Computed values

Ni(CO)4(ads) on (Al,Ni)-terminated NiAl(110) (Ni precoverage = 22.4 atoms/nm²), supercell area of 0.94 nm²
functional: rev-vdW-DF2
remark: this method missed its lab check on clean surfaces; the surface itself rearranges; an adsorbed state may be short-lived; it may split as it lands
adsorption energy E_ads (negative = bound): -2.75 eV

SiOCH, modeled as methylated amorphous SiO2 with 2.8 Si-CH3 and 1.4 OH per nm², H2O adsorbed on a full inhibitor layer of bis(dimethylamino)dimethylsilane (bound by SiMe2(NMe2)2 + H* → SiC4H12N* + C2H7N; 0.7 per nm²), 10 Pa gas pressure, 1.45 nm² cell
functional: transition-state theory on optB88-vdW//r2SCAN+rVV10
remark: r2SCAN+rVV10 missed its lab check on layers' densities and losses; one patch of a glass that a learned potential made; the slab may have a lower form
log10 of the equilibrium fractional coverage by the intact molecule at 250 °C, ignoring reactions: -7.7

F-for-O substitution in amorphous Ga-Zn oxide with 2 Ga to every 1 Zn, O site, d(Ga–O) = 1.83, 1.94 Å and d(Zn–O) = 2.09 Å in the defect-free cell
functional: DD-PBE0
remark: a learned potential made the glass; not checked against measurements; one site in one model
incorporation energy of ½F2 into the O vacancy (initial charge 0, final charge +1, Fermi energy at the CBM, negative if exothermic): -3.56 eV
incorporation energy of ½F2 into the O vacancy (initial charge +2, final charge +1, Fermi energy at the CBM, negative if exothermic): -6.05 eV

the product complex of the gas-phase abstraction Mo(PhEt)2 + OH → Mo(cyclo[C(CHCH3)CHCHCHCHCH])(PhEt) + H2O, doublet; PhEt: ethylbenzene
functional: r2SCAN-D4//ωB97X-D3(BJ)
remark: not checked against measurements
H − H(separated reactants) at 298 K: -154.9 kJ mol⁻¹

wurtzite GaN with Lu on 8.33% of the cation sites, (0001) film at +3% biaxial strain, one quasi-random Ga44Lu4N48 cell, uniform polarization reversal through the layered hexagonal structure
functional: r2SCAN+rVV10
mean displacement of the anion sublattice relative to the cation sublattice: 1.148 Å
effective charge per anion over the polarisation reversal path: -3.09 e

β-Si3N4(0001) with 6.0 NH2 and 6.0 NH per nm², band of the symmetric N-H stretch of weakly hydrogen-bonded NH2 bonded to Si (one mode per cell) at the reacting site after the step N-H* + SiMe2(NMe2)2 → N-SiMe(NMe2)2* + CH4, 1.5 nm² cell
functional: DFT (PBEsol)
remark: such values missed their lab check in r2SCAN+rVV10; the product may have lower forms
harmonic frequency: 3345 1/cm

clean Ir(111) surface, C atom (in CH3; bonded to 3 H, and to 2 Ir of the surface; one of 2 alike) of reacted SiMe3(NHSiMe3) (split into C4H13NSi2 (on Ir) and 2 × CH3 (on Ir)), coverage = 0.98/nm2
functional: r2SCAN on r2SCAN+rVV10 geometries
remark: other products may be lower
Bader atomic charge q(C) in the electronic ground state: -0.27 e
QTAIM charge of C in the presence of the core hole, including the hole's charge: -1.03 e
number of electrons gained by the adsorbate on core-hole formation from Bader analysis, which overestimates the charge transfer: 0.87

Hf-doped layered hexagonal Al0.75Sc0.25N with charge-compensating cation vacancies (Hf on 18.8%, vacancies on 6.25% of cation sites), layers held flat, cell and ions relaxed to zero stress, single Al24Sc12Hf9N48 SQS cell
functional: HSE06 on r2SCAN+rVV10 geometries
remark: this method missed its lab check
calculated bandgap energy (counting any defect levels): 2.69 eV

TiAlN2 (space group I41/amd), Sn migration by the interstitial mechanism, an ordered alloy
functional: r2SCAN meta-GGA
q_Bader(Sn) at the transition state: -0.13 e
m_Sn at the TS: 0.0 μ_B
saddle-point relaxation volume: 36.5 Å3
shortest Sn-N interatomic distance at the saddle point: 2.04 Å
shortest Sn-Al interatomic distance at the saddle point: 2.24 Å
shortest Sn-Ti interatomic distance at the saddle point: 2.51 Å

clean Cu(111) surface, reaction HfCp(NMe2)3 → C11H22HfN3* + H* (by C-H scission; HfCp(NMe2)3 = (cyclopentadienyl)tris(dimethylamido)hafnium) at a full inhibitor layer of acetic acid (bound by AcOH → C2H3O2* + ½ H2; 6.7 per nm²), less one molecule per cell,, 10 Pa gas pressure, 1.48 nm² cell
functional: transition-state theory on r2SCAN+rVV10
remark: not checked against measurements; an unconfirmed saddle; with estimated vibrations
Arrhenius parameter Ea for the rate constant from the adsorbed state at 250 °C: 1.04 eV
base-10 logarithm of the Arrhenius A factor for reaction from the adsorbed precursor state in s⁻¹ at 250 °C: 12.7
log10 of the forward rate constant from the adsorbed state (s⁻¹) at 250 °C: 2.7
log10 of the reaction probability per surface collision at 250 °C: -10.2

hydroxylated m-ZrO2(-111), bridging OH coverage 4.5 nm⁻², reaction O-H* + Ru(tmm)(CO)3 → O-Ru(CO)3(tmm·H)* (Ru(tmm)(CO)3 = tricarbonyl(trimethylenemethane)ruthenium) at a full inhibitor layer of aniline (bound by aniline + OH* → C6H6N* + H2O; 2.3 per nm²), surface cell area 1.33 nm²
functional: optB88-vdW//r2SCAN+rVV10
remark: not checked against measurements; from a constrained structure, not a true saddle; the true top may be higher
ETS relative to the separated reactants: 0.71 eV
activation barrier relative to the adsorbed state: 1.69 eV
ΔETS = ETS(with inhibitor) − ETS(without inhibitor), best site on each surface: 0.58 eV

monoclinic HfO2 (space group P21/c), Na on Hf's site, charge -3
functional: r2SCAN meta-GGA
mean QTAIM charge q(O) of 2 atoms 2.2 Å from the centre of the defect: -1.26 e
partial charge q from Bader analysis of one O atom 2.3 Å away from the defect center, the lower in signed value of 2 types there: -1.33 e
q_Bader(O) for one atom 2.3 Å from the defect center (higher of 2 distinct values at this distance): -1.26 e
mean QTAIM charge q(O) of 3 atoms 2.4 Å from the centre of the defect: -1.33 e
Q_Hf (Bader, single atom at r = 3.2 Å from the defect centre): 2.63 e
Q_Hf (Bader, single atom at r = 3.3 Å from the defect centre): 2.65 e

single layer of Ga2S3 adopting an α-In2Se3-type lattice, -4% in-plane biaxial strain, relaxed starting from a polar phase, metal coordination number 4 in the lower sublayer and 6 in the upper
functional: r2SCAN+rVV10
remark: not checked against measurements
smallest Ga-S separation for Ga atoms having 4 neighbors: 2.18 Å
longest Ga-S distance for 4-coordinate Ga: 2.28 Å
smallest Ga-S separation for Ga atoms having 6 neighbors: 2.32 Å
longest Ga-S distance for 6-coordinate Ga: 2.53 Å

Si substituting for Co at the Σ5 (310)[001] symmetric tilt grain boundary in fluorite CoSi2, 1.12 solute atoms/nm²
functional: PBEsol + Landauer transport
remark: the same calculation in r2SCAN missed its lab check on pure metals' clean boundaries; a lower structure may exist; may not be converged
additional specific resistance due to the solute: 0.31 fΩ m²
specific resistance: 2.54 fΩ m²
mean reflection coefficient for electrons: 67.3 %
conductance per area from the Landauer formula: 0.2647 ×10¹⁵ S/m²

bixbyite In2O3, point defect Na_In, In position of site symmetry C2, charge state 0
functional: HSE06 hybrid DFT
distance between Na and its 2 nearest O neighbours: 2.22 Å
harmonic sodium–oxygen stretch constant for the 2 closest oxygen atoms: 2.6 eV/Å²
distance from Na to each of its 3rd to 4th closest O neighbors: 2.24 Å
k_stretch(Na–O) for the 3rd–4th nearest O: 2.3 eV/Å²
sodium–oxygen separation for the 5th to 6th closest neighbouring oxygen atoms: 2.31 Å
Na–O stretching force constant for the 5th to 6th nearest O atoms: 1.3 eV/Å²

wurtzite ZnO (space group P63mc), He migration by the interstitial mechanism, path: the lowest for long-range travel along one line, charge 0
functional: DFT (PBEsol)
remark: not checked against measurements
lowest principal component of the activation elastic dipole tensor, transition state minus the orientation average of the ground state (positive if the crystal expands): -0.8 eV
intermediate principal value of the saddle-point elastic dipole tensor relative to the orientation-averaged ground state (positive = expansive): 3.0 eV
highest principal value of the activation elastic dipole tensor (saddle point minus orientation-averaged ground state, positive for expansion): 3.0 eV